First-principles data

compound & system & theory & remark & result \\
\hline
a-SiO2 slab with 4.1 surface OH per nm² & reaction [C2H2N3]* + HfCl4 → Cl* + [C2H2N3]HfCl3 at a full inhibitor layer of 1,2,4-triazole (bound by triazole + OH* → C2H2N3* + H2O; 3.4 per nm²), 1.45 nm² supercell & ωB97M-V//r2SCAN+rVV10 & not checked against measurements; an unconfirmed saddle; one patch of a glass that a learned potential made; the slab has a lower form & transition-state energy (relative to the separated reactants) 0.18 eV; activation barrier (from the adsorbed state) 1.92 eV \\
pristine Ru(0001) & reaction HfCp(NMe2)3 → C11H22HfN3* + H* (by C-H scission; HfCp(NMe2)3 = (cyclopentadienyl)tris(dimethylamido)hafnium) at a full inhibitor layer of 1-hexyne (bound by BuCCH → C6H9* + ½ H2; 6.3 per nm²), less one molecule per cell,, 1.57 nm² supercell & optB88-vdW//r2SCAN+rVV10 & not checked against measurements; from a constrained structure, not a true saddle & transition-state energy (relative to the separated reactants) 4.62 eV; activation barrier (from the adsorbed state) 5.40 eV; shift of the transition-state energy by the inhibitor (inhibited less uninhibited surface, each at its best site) 6.80 eV \\
amorphous Si3N4 surface with 4.3 NH2 nm⁻² and 4.3 NH nm⁻² & reaction N-H* + MoO2Cl2 → N-MoO2Cl* + HCl at a full inhibitor layer of pinacolborane (bound by HBpin + H* → BC6H12O2* + H2; 1.7 per nm²), 1.16 nm² supercell & optB88-vdW//r2SCAN+rVV10 & not checked against measurements; an unconfirmed saddle; its edge-sharing tetrahedra may be unusually reactive; one patch of a glass that a learned potential made; the slab has a lower form & transition-state energy (relative to the separated reactants) 0.24 eV; activation barrier (from the adsorbed state) 1.12 eV \\
a-Al2O3 slab with 7.2 surface OH per nm² & reaction [C2H3O2]* + WF6 → F* + [C2H3O2]WF5* at a full inhibitor layer of acetic acid (bound by AcOH + OH* → C2H3O2* + H2O; 5.4 per nm²), 1.11 nm² supercell & rev-vdW-DF2//r2SCAN+rVV10 & not checked against measurements; an unconfirmed saddle; one patch of a glass that a learned potential made; other bonds change too; the reference layer relaxed to a lower form; the slab has a lower form & transition-state energy (relative to the separated reactants) 1.18 eV; activation barrier (from the adsorbed state) 1.46 eV \\